First-principles data

r2SCAN molecular dynamics predicts that the recoil ejection of Ga from the surface of clean GaN(10-10) surface (recoil of an Ga lying 0.26 Å below the topmost atom (3 Ga-N bonds to the surface) at 25° to the outward normal, random open azimuth, 0.99 nm² supercell at 0 K) (remark: not checked against measurements) has an estimated outward kinetic energy of the ejected Ga atom after a recoil of 10.73 eV of 0.27 eV, an estimated outward kinetic energy of the ejected Ga atom after a recoil of 11.46 eV of 0.82 eV and an estimated outward kinetic energy of the ejected Ga atom after a recoil of 14.13 eV of 3.04 eV.

binary-encounter-Bethe (BEB) theory on G0W0 levels//ωB97X-D3(BJ) gives gaseous PH2Et (name: ethylphosphine) (remark: not checked against measurements) a peak position of the electron-impact ionization cross section of 66 eV.

HSE06 predicts that a substitutional lanthanum impurity at the aluminum site adjacent to a substitutional magnesium impurity at the aluminum site in α-aluminium oxide (R-3c) (ground-state structure at each charge state q) (remark: the supercell may bias an open shell's anisotropy; not checked against measurements) has a lowest eigenvalue of the elastic dipole tensor in charge state 0 (positive for lattice expansion) of 25.4 eV, a second-largest principal component of the elastic dipole tensor for charge state 0 (positive if the defect expands the lattice) of 35.9 eV and an elastic dipole tensor, max. principal value (q = 0, > 0 for expansion) of 42.8 eV.

harmonic transition-state theory on r2SCAN+rVV10//rev-vdW-DF2 predicts that the reaction AlH(N(CH3)3)* → Al(N(CH3)3)* + H* on Al/Cu-terminated θ-CuAl2(101) (remark: the same calculation in rev-vdW-DF2 missed its lab check on barriers) has a base-10 logarithm of the forward reaction rate constant in s⁻¹ at 200 °C of 11.1, a base-10 logarithm of the forward reaction rate constant in s⁻¹ at 300 °C of 11.5, a base-10 logarithm of the forward reaction rate constant in s⁻¹ at 400 °C of 11.7 and a log10 of the reverse rate constant in s⁻¹ at 300 °C, per site at unit coverages of 8.0.